At the HSE06 level, W11TeO36 (P4mm) shows a density of 6.87 g/cm³.

At the r2SCAN level, Ta2HfC2 (R-3m) shows a density of 14.13 g/cm³, an energy above competing phases of -4 meV/atom, a cohesive energy of 8.36 eV/atom and a states at Fermi level of 0.18 per eV per atom.

According to r²SCAN+rVV10, RbNbSe2 (R3m) has a density of 5.88 g/cm³, an energy above competing phases of 62 meV/atom and a cohesive energy of 4.39 eV/atom.

According to r²SCAN+rVV10, Cu2ThAs2 (P-3m1) has a density of 8.64 g/cm³, an energy above competing phases of 29 meV/atom and a cohesive energy of 4.88 eV/atom.

According to r2SCAN, Ca3O (P-3m1) (ISPIN = 1) has a density of 2.17 g/cm³, a cohesive energy of 3.74 eV/atom and a states at Fermi level of 0.609 per eV per atom.

At the r2SCAN level, InHf3S6 (P-31m) shows a density of 5.28 g/cm³, an energy above competing phases of 33 meV/atom, a cohesive energy of 5.53 eV/atom and a states at Fermi level of 0.31 per eV per atom.

According to B3LYP, BeZn11Cd11MgO24 (P1) has a density of 5.82 g/cm³ and an energy above competing phases of 60 meV/atom.

At the r2SCAN level, Mo2N3 (P6_3/mcm) shows a density of 7.78 g/cm³, a cohesive energy of 5.63 eV/atom and a states at Fermi level of 0.043 per eV per atom.

According to r2SCAN, Ti3ZrBa4O12 (I4mm) has a density of 6.06 g/cm³, an energy above competing phases of 7 meV/atom and a cohesive energy of 6.55 eV/atom.

At the r²SCAN+rVV10 level, InCs2AsTe (Pmna) shows a density of 4.58 g/cm³, an energy above competing phases of 93 meV/atom and a cohesive energy of 2.76 eV/atom.

At the r²SCAN+U level, Cr5O12 (Pbcn) shows a density of 3.12 g/cm³ and an energy above competing phases of -7 meV/atom.

In the lab, CdAl2Se4 (I-4) shows a density of 4.5 g/cm³ (defect chalcopyrite, 298 K). According to r²SCAN+rVV10, defect chalcopyrite CdAl2Se4 (I-4) has a density of 4.48 g/cm³, an energy above competing phases of -21 meV/atom and a cohesive energy of 3.76 eV/atom.